First-principles data

When ScBiFe2O6 in R3 (spins ferromagnetic) is calculated with AM05, the density of states within about 0.2 eV of the Fermi energy is 0.507 states/eV per atom, the degree of spin polarisation around EF is -99.94 % and the max. atomic spin moment ms is 3.297 μ_B.